Simulation summary

Formula  Case  Method  Remark  Result
amorphous Al2O3 with 7.2 OH per nm²  reaction O-H* + MoO2Cl2 → O-MoO2Cl* + HCl at a full inhibitor layer of benzotriazole (bound by benzotriazole + OH* → C6H4N3* + H2O; 3.6 per nm²), 1.11 nm² cell  r2SCAN+rVV10  one patch of a glass that a learned potential made; the slab has a lower form  Bader partial charge on the reacting O atom in the transition-state structure -1.41 e; Bader partial charge on the reacting H atom in the transition-state structure 0.46 e; Bader partial charge on the reacting Mo atom in the transition-state structure 2.56 e; Bader partial charge on the reacting Cl atom in the transition-state structure -0.57 e
model SiOCH: methylated a-SiO2, 2.8 Si-CH3 nm⁻², 1.4 OH nm⁻²  reaction O-H* + Ru(EtCp)2 → O-Ru(EtCp)* + EtCpH (Ru(EtCp)2 = bis(ethylcyclopentadienyl)ruthenium) at a full inhibitor layer of butyl(dimethylamino)dimethylsilane (bound by SiMe2(nBu)(NMe2) + H* → SiC6H15* + C2H7N; 0.7 per nm²), slab cell with a surface area of 1.45 nm²  r2SCAN+rVV10  one patch of a glass that a learned potential made; the slab may have a lower form  Bader partial charge on the reacting O atom in the transition-state structure -1.45 e; Bader partial charge on the reacting H atom in the transition-state structure 0.42 e; Bader partial charge on the reacting Ru atom in the transition-state structure 0.80 e; Bader partial charge on the reacting C atom in the transition-state structure -0.19 e
clean Mo(110) surface  reaction Si(OH)(OtBu)3 → C12H27O4Si* + H* (by O-H scission; Si(OH)(OtBu)3 = tris(tert-butoxy)(hydroxy)silane), slab cell with a surface area of 1.12 nm²  r2SCAN+rVV10  crowded by its periodic images  Bader partial charge on the reacting O atom in the transition-state structure -1.46 e; Bader partial charge on the reacting H atom in the transition-state structure 0.28 e
amorphous HfO2 film surface with an areal OH density of 6.7/nm²  reaction O-H* + Hf(NMe2)4 → O-Hf(NMe2)3* + HNMe2 (Hf(NMe2)4 = tetrakis(dimethylamido)hafnium) at a full inhibitor layer of pivalic acid (bound by tBuCOOH + OH* → C5H9O2* + H2O; 3.3 per nm²), less one molecule per cell,, slab cell with a surface area of 1.19 nm²  r2SCAN+rVV10  one patch of a glass that a learned potential made  Bader partial charge on the reacting O atom in the transition-state structure -1.35 e; Bader partial charge on the reacting H atom in the transition-state structure 0.45 e; Bader partial charge on the reacting Hf atom in the transition-state structure 2.41 e; Bader partial charge on the reacting N atom in the transition-state structure -1.23 e